Calculated properties

With HSE06 ΔSCF on r2SCAN+rVV10 geometries, we obtain for a C atom (in C4F5; bonded to F and 2 C) of reacted hexafluorobutadiene (split into C5H3F5 (with CH3 from the slab, with no bond to the surface) and F (on Si)) on a-SiO2 (4.1 Si-CH3/nm²) (coverage 0.69 per nm²) (remark: not checked against measurements; one small patch, and a learned potential made the glass; other products may be lower) a core-level C 1s binding-energy shift (relative to C bonded to 2 C and F in gaseous C4F6) of -0.48 eV.
With DD-RSH-CAM + a hydrogenic model with r2SCAN's band mass, we obtain for lithium in an interstitial position in alpha-germanium telluride (space group R3m) (remark: a lower state may be missing; spin-orbit coupling matters here, and is left out; this method missed its lab check) a (+/0) defect level above the top of the valence band of 0.55 eV and a (+/0) defect level below the bottom of the conduction band of 0.00 eV.